{"compound": "Sn3Ge5SeTe7", "space_group": "P1", "method": "HSE06", "calculated maximum gap around the Fermi energy [eV]": 0.496, "calculated energy of the lowest unoccupied state relative to the highest occupied state [eV]": 0.496}
{"compound": "H2P2ZrO6", "system": "O-site N in a sheet, 1 of 18 replaced", "method": "HISS", "remark": "doubtful", "calculated maximum gap around the Fermi energy [eV]": 3.832}